DFT results

TiMo5NiPt (Pmm2); r²SCAN+rVV10; theoretical electronic band gap: 0.00 eV